* (110)-oriented Pd2MgCa surface in Fm-3m, #225: r2SCAN surface energy 0.77 J m-2
* magnesium polonide in P6_3/mmc, #194, temperature: 300: r2SCAN+rVV10 c-axis κ_lat at 300 K from first-principles Boltzmann transport (r²SCAN) 1.79 W m⁻¹ K⁻¹
* ZrSi2 in Cmcm, (021) surface: r2SCAN workfunction 4.82 eV [measured: ZrSi2 (Cmcm): work function 3.8 eV (298 K)]
* Zn3Ta2N3 in R-3m: r2SCAN ratio of the second-largest to the largest principal plasma energy 1, solar-weighted absorptance of a planar surface 42 %, daylight transmittance at a film thickness of 200 nm 0.00 %, −ε1/ε2 at 555 nm 0.00, reflectance R at λ = 555 nm 43 %, reflectance difference between polarizations at 555 nm 19 points
* calcite-type aluminium orthoborate, temperature: 300, grain: 20: r2SCAN c-axis κ_lat at 300 K from first-principles Boltzmann transport (r²SCAN) 42.56 W m⁻¹ K⁻¹
* ZrGeSb in P4/nmm, #129, spin-orbit: if heavy: Ziman's formula (on r2SCAN's electron-phonon coupling, with PBEsol's spin-orbit correction) temperature coefficient of the phonon-limited resistivity at 300 K (r2SCAN, with any spin-orbit correction) 0.363 % per K
* calcium metavanadate in C2/m, #12: r2SCAN calculated smallest direct gap 3.05 eV
* yttrium digermanate in C2/m, #12: HSE06 calculated band gap Eg 5.90 eV
* Al2La2CaO7 in I4/mmm, #139: HSE06 ΔHf -3.32 eV/atom
* Fe2SrO4 in P2_1, #4: r2SCAN ΔHf -2.16 eV/atom
* Ga2BeGeN4 in I-42m, #121: r2SCAN+rVV10 incompressibility 203 GPa
* chalcopyrite MgSiAs2 in I-42d, (102) surface: r2SCAN+rVV10 surface energy 0.87 J m-2